r2SCAN predicts that O migration by the interstitial mechanism in PtAl2 (space group Fm-3m) (at the highest saddle for diffusion in three dimensions, O next to 3 Al and 1 Pt) (remark: rough, from a coarse k-mesh) has a relaxation volume ΔV$_{rel}$ of 9.0 Å^3.
LDA gives MgO (halite structure) ((111) film clamped to the lattice of TiN, space group R-3m, pseudocubic axes a ≤ b ≤ c) (remark: not checked against measurements; functionals give different space groups) an a of 4.168 angstrom, a unit cell parameter b of 4.168 angstrom, a length of lattice vector c of 4.168 angstrom, a V/f.u. of 18.10 Å^3 and a maximum absolute deviation of the lattice angles α, β, γ from 90° of 0.2 degrees.